Simulation summary

DFT-r2SCAN run on LaPtIn (P-62m) finished: magnitude of CQ(In) = 26.9 MHz, position of the highest-frequency peak in the indium NQR spectrum = 4.45 MHz
DFT-r2SCAN run on Sc2RuZn2 (I4/mmm) finished: magnitude of CQ(Ru) = 104 MHz, position of the highest-frequency peak in the ruthenium NQR spectrum = 31.1 MHz, main component Vzz of the EFG tensor at Zn = -1.98 ×10²¹ V/m², Zn quadrupolar asymmetry parameter ηQ = 0.00, magnitude of CQ(Zn) = 5.84 MHz, position of the highest-frequency peak in the zinc NQR spectrum = 1.75 MHz
r²SCAN+rVV10 run on C6H2Cl4InN2S4 (Cmcm) finished: magnitude of CQ(N) = 3.18 MHz, position of the highest-frequency peak in the nitrogen NQR spectrum = 2.76 MHz, main component Vzz of the EFG tensor at H = 2.72 ×10²¹ V/m², H quadrupolar asymmetry parameter ηQ = 0.08, magnitude of CQ(H) = 0.188 MHz, position of the highest-frequency peak in the hydrogen NQR spectrum = 0.144 MHz
r²SCAN+U run on MgThNpO6 (P-31c) finished: magnitude of CQ(Th) = 957 MHz, position of the highest-frequency peak in the thorium NQR spectrum = 287 MHz, main component Vzz of the EFG tensor at O = 2.48 ×10²¹ V/m², O quadrupolar asymmetry parameter ηQ = 0.66, magnitude of CQ(O) = 1.54 MHz, position of the highest-frequency peak in the oxygen NQR spectrum = 0.430 MHz
r²SCAN+rVV10 run on C12H16ClN (P2_1) finished: magnitude of CQ(Cl) = 5.39 MHz, position of the highest-frequency peak in the chlorine NQR spectrum = 2.78 MHz
DFT-r2SCAN run on CaNiGe2 (Cmcm) finished: magnitude of CQ(Ni) = 10.1 MHz, position of the highest-frequency peak in the nickel NQR spectrum = 5.73 MHz
DFT-r2SCAN run on TiPd2Zn2In (P-3m1) finished: magnitude of CQ(Pd) = 77.2 MHz, position of the highest-frequency peak in the palladium NQR spectrum = 23.2 MHz, main component Vzz of the EFG tensor at Zn = 3.92 ×10²¹ V/m², Zn quadrupolar asymmetry parameter ηQ = 0.01, magnitude of CQ(Zn) = 11.6 MHz, position of the highest-frequency peak in the zinc NQR spectrum = 3.47 MHz
DFT-r2SCAN run on Sc2InSn3 (I4_1/amd) finished: magnitude of CQ(In) = 22.9 MHz, position of the highest-frequency peak in the indium NQR spectrum = 3.82 MHz
DFT-r2SCAN run on Rh5In2As (Pbam) finished: magnitude of CQ(As) = 62.9 MHz, position of the highest-frequency peak in the arsenic NQR spectrum = 32.0 MHz
DFT-r2SCAN run on EuPtAs (I41md) finished: magnitude of CQ(As) = 51.7 MHz, position of the highest-frequency peak in the arsenic NQR spectrum = 25.9 MHz
DFT-r2SCAN run on Ca2Ru2Rh3B4 (Fmmm) finished: magnitude of CQ(Ru) = 147 MHz, position of the highest-frequency peak in the ruthenium NQR spectrum = 42.4 MHz, main component Vzz of the EFG tensor at B = 1.07 ×10²¹ V/m², B quadrupolar asymmetry parameter ηQ = 0.11, magnitude of CQ(B) = 1.05 MHz, position of the highest-frequency peak in the boron NQR spectrum = 0.525 MHz
DFT-r2SCAN run on SrInSn3 (Pnma) finished: magnitude of CQ(In) = 74.9 MHz, position of the highest-frequency peak in the indium NQR spectrum = 12.1 MHz